Simulation summary

| formula | symmetry | case | functional | result |
|---|---|---|---|---|
| CoPdP | P4/nmm | r2SCAN structure | r²SCAN | ρ₀λ product along a (constant mean free path approximation) 32.5 ×10⁻¹⁶ Ω m²; product of bulk resistivity and electron mean free path for current along c, with constant mean free path 32.8 ×10⁻¹⁶ Ω m²; resistivity × mean free path (constant MFP, based on direction-averaged conductivity) 32.6 ×10⁻¹⁶ Ω m² |
| YIrSi3 | I4mm | r2SCAN structure | LAK | ρ₀λ product along a (constant mean free path approximation) 21.3 ×10⁻¹⁶ Ω m²; product of bulk resistivity and electron mean free path for current along c, with constant mean free path 18.2 ×10⁻¹⁶ Ω m²; resistivity × mean free path (constant MFP, based on direction-averaged conductivity) 20.1 ×10⁻¹⁶ Ω m² |
| La₃Ni₃Zn | Cmcm | relaxed using the r2SCAN functional, a the shortest axis and c the longest | LAK | ρ₀λ product along a (constant mean free path approximation) 14.9 ×10⁻¹⁶ Ω m²; ρ₀λ product along b (constant mean free path approximation) 28.4 ×10⁻¹⁶ Ω m²; product of bulk resistivity and electron mean free path for current along c, with constant mean free path 23.8 ×10⁻¹⁶ Ω m²; resistivity × mean free path (constant MFP, based on direction-averaged conductivity) 20.8 ×10⁻¹⁶ Ω m² |
| Li₂CuSn | F4̄3m | r2SCAN-relaxed structure | GGA-PBEsol | ρ₀λ product (constant mean free path approximation) 11.1 ×10⁻¹⁶ Ω m² |